{"compound": "NiO(iPr-dad) adsorbed on Ni(111)", "system": "iPr-dad: 1,4-diisopropyl-1,4-diazabutadiene", "method": "rev-vdW-DF2", "longest C-N bond length within the adsorbate [Å]": 1.50, "Ni-O bond length within the adsorbate [Å]": 1.91}